DFT results

* the aqueous equilibrium [Pt(C2H7NO)(H2O)2]²⁺ ⇌ [Pt(C2H6NO)(H2O)2]⁺ + H⁺, ligand, in any protonation state: ethanolamine: r2SCAN-D4/SMD//B3LYP-D4 with 12 explicit outer waters (remark: the same calculation in ωB97M-V/SMD missed its lab check; the method's mean absolute error on like measurements is 2.6 log units) acid dissociation exponent at 25 °C 1.6